Computed values

With HISS, we obtain for interstitial H in amorphous InGaZnO4 (cooling rate of 270 × 10¹² K/s) (N = 168 atoms, sample 7, EF − E_CBM = 0, with respect to ½H2) (remark: a learned potential made the glass; not checked against measurements) a formation energy at the most stable site (charge +1) of -0.88 eV and a formation energy at the most stable site (charge -1, counting only the hydride at -1) of 0.31 eV.